compound  symmetry  system  method  remark  ¹⁷⁷Hf Fermi contact hyperfine interaction [MHz]  axial part (A∥ − A_iso)/2 of the ¹⁷⁷Hf hyperfine tensor [MHz]
monoclinic hafnium oxide  P2_1/c  pair made of C substituting for O and C substituting for O, charge +1, spin 1/2, on the O site with 3 Hf at a mean 2.08 Å and the O site with 3 Hf at a mean 2.08 Å, about C1 symmetry, nucleus: Hf with 6 O at 2.05 to 2.21 Å and 1 C at 2.36 Å, 2.36 Å from the atom with the most spin  DD-PBE0 on HSE06 geometries  hardly checked against measurements for such a metal; the orbital term is left out, and may be large; the isotropic part lacks core polarization  -9.99  2.11